Computed values

formula  symmetry  case  functional  result
tetragonal SnPt5Sb  P4/mmm  -  r2SCAN meta-GGA  density of states within about 0.2 eV of the Fermi level 0.401 states/eV per atom
tetragonal BiGd2O2  I4/mmm  +2% biaxial strain parallel to (001)  LDA (VWN)  density of states within about 0.2 eV of the Fermi level 0.152 states/eV per atom; spin polarisation near the Fermi level -11.97 %; largest spin moment on one atom 6.865 μB